Task: estimate the DFT (r2SCAN) result for Y<sub>2</sub>O<sub>3</sub> in R-3c.
Answer: pressure coefficient of the band gap dE_g/dP 2.9 meV/GPa, theoretical volumetric deformation potential of the energy gap -0.41 eV, theoretical volume deformation potential of the minimum direct band gap -1.29 eV and hydrostatic bulk modulus 143 GPa
Measurements on Y2O3 (Ia-3) find a bulk modulus of 145 GPa.

Task: estimate the r²SCAN+rVV10 result for KLi(NH<sub>2</sub>)<sub>2</sub> in Pnma.
Answer: pressure coefficient of the band gap dE_g/dP 139 meV/GPa, theoretical volumetric deformation potential of the energy gap -3.76 eV, theoretical volume deformation potential of the minimum direct band gap -3.76 eV and hydrostatic bulk modulus 27.0 GPa